First-principles data

With LDA, we obtain for anatase TiO2 with 1 In for Ti and 1 P for Ti in 8 formula units (lowest arrangement found, stress-free, space group Cm, the ideal anatase cell's axes a ≤ b) (remark: not checked against measurements; includes local shifts around the defects) a mean polar displacement of Ti along a of 0.000 Å, a mean polar displacement of Ti along b of 0.031 Å, a mean polar displacement of Ti along c of 0.028 Å and an ionic polarization from formal charges of 14.5 μC/cm².
Calculations on rutile-structured TiO2 with Ti-site co-substitution of 1 Ca and 2 Ta per 8-f.u. supercell (lowest in energy of the arrangements tried, relaxed to σij = 0, Cm space group, indexed on the ideal rutile cell with a ≤ b) with LDA (remark: not checked against measurements; undoped rutile TiO2 comes out much too soft; includes local shifts around the defects) yield a mean polar displacement of Ti along a of 0.066 Å, a mean polar displacement of Ti along b of 0.066 Å and a mean polar displacement of Ti along c of 0.044 Å.